Calculated properties

2H-phase MoTe2 (P63/mmc) with 2.08% F-for-Te substitution (dopant concentration 5.4×10²⁰ cm⁻³), no SOC, bulk layered, periodic neutral dopants at the undoped r2SCAN+rVV10 lattice constants, m site
functional: r²SCAN on r²SCAN+rVV10 geometries
remark: not checked against measurements; another form is close in energy, and other methods may prefer it; one dopant per cell can't show mixed charge states
number of free carriers each dopant contributes to the host bands: 0.00

O-substituted GaP (F-43m, 3.12% O occupancy on the P site, 7.7×10²⁰ cm⁻³), periodically doped with neutral impurities, r2SCAN cell parameters from before doping, excluding SOC
functional: LAK on r²SCAN geometries
remark: not checked against measurements; one dopant per cell can't show mixed charge states
number of free carriers each dopant contributes to the host bands: 0.00

3C-SiC (space group F-43m) doped with 1.5×10²¹ cm⁻³ S occupying 3.12% of the Si sites, ordered doping, neutral 3m-symmetry centers, lattice parameters constrained to undoped r2SCAN values, excluding spin-orbit coupling
functional: r2SCAN meta-GGA
remark: not checked against measurements; one dopant per cell can't show mixed charge states
number of free carriers each dopant contributes to the host bands: 0.00

Si3Ge (P-4m2) with a substitutional Pb concentration of 7.5×10²⁰/cm³ (6.25% of Ge lattice sites), ordered alloy phase, periodic dopants in the neutral charge state, undoped r2SCAN lattice vectors, spin-orbit effects omitted
functional: LAK on r²SCAN geometries
remark: not checked against measurements
number of free carriers each dopant contributes to the host bands: 0.00

Ce_Ti-doped cubic SrTiO3 (Pm-3m) at 6.25% Ti-site occupancy (1.0×10^21 cm^-3), periodically doped with neutral impurities, r2SCAN cell parameters from before doping, excluding SOC
functional: TASK on r²SCAN geometries
remark: not checked against measurements; forms that distort the whole host were lower
number of free carriers each dopant contributes to the host bands: 0.00

MgZnO2 in space group Pmc2₁ doped to 2.6×10²¹ cm⁻³ with Sb on the Mg sublattice (12.5% of sites), chemically ordered alloy, neutral supercell dopants, host r2SCAN lattice constants, m site symmetry, SOC neglected
functional: LAK on r²SCAN geometries
remark: not checked against measurements; the host is distorted throughout the cell; another form is close in energy, and other methods may prefer it; one dopant per cell can't show mixed charge states
number of free carriers each dopant contributes to the host bands: 0.00

bulk GaAs (F-43m) in which Sb substitutes for 6.25% of the As (N_Sb = 1.4×10²¹ cm⁻³), periodically doped with neutral impurities, r2SCAN cell parameters from before doping, excluding SOC
functional: HSE06 on r²SCAN geometries
remark: not checked against measurements
number of free carriers each dopant contributes to the host bands: 0.00
calculated host Eg without dopants: 1.300 eV
calculated occupied–unoccupied gap of the doped cell on the sampled k-grid: 1.306 eV

3C-SiC (space group F-43m) doped with 1.5×10²¹ cm⁻³ Mg occupying 3.12% of the C sites, ordered doping, neutral 3m-symmetry centers, lattice parameters constrained to undoped r2SCAN values, excluding spin-orbit coupling
functional: r2SCAN meta-GGA
remark: not checked against measurements; another form is close in energy, and other methods may prefer it; one dopant per cell can't show mixed charge states
number of free carriers each dopant contributes to the host bands: 0.00